* clean Pt(111) surface, MoCl5 adsorbed on a full inhibitor layer of 3-hexyne (bound by hexyne → C6H9* + ½ H2; 3.0 per nm²), slab cell with a surface area of 1.67 nm²: r2SCAN+rVV10 (remark: not checked against measurements; the adsorbed precursor is ionized, so this holds only at about one per cell) E_ads of the molecule (negative = bound) -1.70 eV
* methylated amorphous SiO2 with 2.8 × 10¹⁴ Si-CH3/cm² and 1.4 × 10¹⁴ OH/cm² (SiOCH model), MoO2Cl2 adsorbed on a full inhibitor layer of acetic acid (bound by AcOH + OH* → C2H3O2* + H2O; 0.7 per nm²), slab cell with a surface area of 1.45 nm²: HSE06-D3(BJ)//r2SCAN+rVV10 (remark: not checked against measurements; one patch of a glass that a learned potential made; the slab may have a lower form) E_ads of the molecule (negative = bound) -0.65 eV
* clean Ru(0001) surface, dicarbonyl(cyclopentadienyl)(ethyl)ruthenium adsorbed on a full inhibitor layer of acetylacetone (enol) (bound by Hacac → C5H7O2* + ½ H2; 2.5 per nm²), slab cell with a surface area of 1.57 nm²: rev-vdW-DF2//r2SCAN+rVV10 (remark: not checked against measurements) E_ads of the molecule (negative = bound) -0.69 eV
* clean TiSi2(001) with the C54 structure, (cyclopentadienyl)tris(dimethylamido)hafnium adsorbed, slab cell with a surface area of 1.57 nm²: rev-vdW-DF2//r2SCAN+rVV10 (remark: not checked against measurements; the adsorbed molecule has a nearly broken bond; the slab has a lower form) E_ads of the molecule (negative = bound) -2.16 eV
* amorphous MoO3 with 4.1 OH per nm² (a model of molybdenum's native oxide), Hf(NO3)4 adsorbed, 1.46 nm² cell: r2SCAN+rVV10 (remark: not checked against measurements; one patch of a glass that a learned potential made) E_ads of the molecule (negative = bound) -1.26 eV
* clean Mo(110) surface, C6H6 adsorbed, slab cell with a surface area of 1.12 nm²: optB88-vdW//r2SCAN+rVV10 (remark: not checked against measurements) E_ads of the molecule (negative = bound) -2.32 eV
* CoSi2(111) (bare, Si-Co-Si termination), H2 adsorbed, slab cell with a surface area of 1.10 nm²: rev-vdW-DF2//r2SCAN+rVV10 (remark: not checked against measurements) E_ads of the molecule (negative = bound) -0.06 eV
* amorphous WO3 with 4.1 OH per nm² (a model of tungsten's native oxide), tetraisopropoxohafnium adsorbed, 1.46 nm² cell: HSE06-D3(BJ)//r2SCAN+rVV10 (remark: not checked against measurements; one patch of a glass that a learned potential made) E_ads of the molecule (negative = bound) -1.94 eV
* clean W(110) surface, methoxo(methyl)bis(methylcyclopentadienyl)hafnium adsorbed on a full inhibitor layer of bis(dimethylamino)dimethylsilane (bound by SiMe2(NMe2)2 → SiC4H12N* + C2H6N*; 1.3 per nm²), less one molecule per cell,, slab cell with a surface area of 1.48 nm²: optB88-vdW//r2SCAN+rVV10 (remark: not checked against measurements) E_ads of the molecule (negative = bound) -1.45 eV
* TiN(111) covered by a complete O layer continuing the N sublattice, with H on one third of the O atoms, trimethoxy(propyl)silane adsorbed, slab cell with a surface area of 0.93 nm²: rev-vdW-DF2//r2SCAN+rVV10 (remark: not checked against measurements; includes a surface proton's move) E_ads of the molecule (negative = bound) -1.17 eV
* amorphous Ta2O5 with 4.7 OH per nm², (dimethylamino)trimethylsilane adsorbed, 1.27 nm² cell: r2SCAN+rVV10 (remark: not checked against measurements; one patch of a glass that a learned potential made; the slab has a lower form) E_ads of the molecule (negative = bound) -1.34 eV
* hydroxylated m-ZrO2(-111), bridging OH coverage 4.5 nm⁻², tetrakis(dimethylamido)hafnium adsorbed on a full inhibitor layer of bis(dimethylamino)dimethylsilane (bound by SiMe2(NMe2)2 + H* → SiC4H12N* + C2H7N; 2.3 per nm²), less one molecule per cell,, slab cell with a surface area of 1.33 nm²: HSE06-D3(BJ)//r2SCAN+rVV10 (remark: not checked against measurements) E_ads of the molecule (negative = bound) -2.10 eV
* H-capped silicon (100)-(2×1) surface, one H on each atom of the dimers, HfCl4 adsorbed, slab cell with a surface area of 1.18 nm²: optB88-vdW//r2SCAN+rVV10 (remark: not checked against measurements) E_ads of the molecule (negative = bound) -0.57 eV
* clean Cu(111) surface, dichlorobis(cyclopentadienyl)hafnium adsorbed on a full inhibitor layer of acetylacetone (enol) (bound by Hacac → C5H7O2* + ½ H2; 2.7 per nm²), less one molecule per cell,, slab cell with a surface area of 1.48 nm²: optB88-vdW//r2SCAN+rVV10 (remark: not checked against measurements; the inhibitors move aside, over an unknown barrier) E_ads of the molecule (negative = bound) -1.18 eV
* a-Si3N4 slab terminated by NH2 (4.3 nm⁻²) and NH (4.3 nm⁻²), dicarbonyl(cyclopentadienyl)cobalt adsorbed, slab cell with a surface area of 1.16 nm²: HSE06-D3(BJ)//r2SCAN+rVV10 (remark: not checked against measurements; one patch of a glass that a learned potential made; the slab has a lower form) E_ads of the molecule (negative = bound) -0.81 eV
* a-TiO2 slab with 4.1 surface OH per nm², (2,4-dimethylpentadienyl)(ethylcyclopentadienyl)ruthenium adsorbed, slab cell with a surface area of 1.46 nm²: rev-vdW-DF2//r2SCAN+rVV10 (remark: not checked against measurements; one patch of a glass that a learned potential made) E_ads of the molecule (negative = bound) -1.27 eV
* a-Si2N2O (NH2: 1.7 nm⁻², OH: 3.4 nm⁻², NH: 3.4 nm⁻²), tricarbonyl(trimethylenemethane)ruthenium adsorbed, slab cell with a surface area of 1.18 nm²: ωB97M-V//r2SCAN+rVV10 (remark: not checked against measurements; one patch of a glass that a learned potential made; the slab has a lower form) E_ads of the molecule (negative = bound) -0.78 eV
* a-HfO2 slab with 6.7 surface OH per nm², tetrakis(dimethylamido)hafnium adsorbed on a full inhibitor layer of 1,3-dimethylimidazol-2-ylidene (bound by IMe + H* → C5H9N2*; 0.8 per nm²), slab cell with a surface area of 1.19 nm²: HSE06-D3(BJ)//r2SCAN+rVV10 (remark: not checked against measurements; crowded by its periodic images; one patch of a glass that a learned potential made) E_ads of the molecule (negative = bound) -2.13 eV
* a-Al2O3 slab with 7.2 surface OH per nm², MoCl5 adsorbed on a full inhibitor layer of butylphosphonic acid (bound by BuPO3H2 + OH* → PC4H10O3* + H2O; 5.4 per nm²), slab cell with a surface area of 1.11 nm²: optB88-vdW//r2SCAN+rVV10 (remark: not checked against measurements; one patch of a glass that a learned potential made; the reference layer relaxed to a lower form; the slab has a lower form) E_ads of the molecule (negative = bound) -0.69 eV
* Cu2O(100) slab with 5.6 bridge-bonded OH per nm² (native Cu oxide model), bis(acetylacetonato)dicarbonylruthenium adsorbed, slab cell with a surface area of 1.43 nm²: optB88-vdW//r2SCAN+rVV10 (remark: not checked against measurements) E_ads of the molecule (negative = bound) -1.15 eV
* bare Co(0001), bis(cyclopentadienyl)cobalt adsorbed on a full inhibitor layer of acetylacetone (enol) (bound by Hacac → C5H7O2* + ½ H2; 2.7 per nm²), less one molecule per cell,, 1.47 nm² cell: rev-vdW-DF2//r2SCAN+rVV10 (remark: not checked against measurements) E_ads of the molecule (negative = bound) -1.19 eV